According to rev-vdW-DF2, C2H5-precovered Ru(0001) (5.9 C2H5 per nm²) with adsorbed HI (1.02 nm² of surface per periodic cell) has a d_I–H of the adsorbed species of 1.65 Å.